Simulation summary

Compound, Symmetry, Case, Method, Remark, Hole mass (harmonic mean over directions) [m_e]
β-NaHSO4, -, -, LAK, doubtful, 7.957
rhombohedral SnSb2O6, "R3, rhombohedral", +1.5% axial strain in the [11-20] direction, PBE+D3(BJ), doubtful, 2.389
cubic AlGe2TaO6, "Fm-3m, cubic", -, vdW-DF-C09, doubtful, 1.443
Bi2Te3, -, 2D form, PBE+D3(BJ), doubtful, 0.486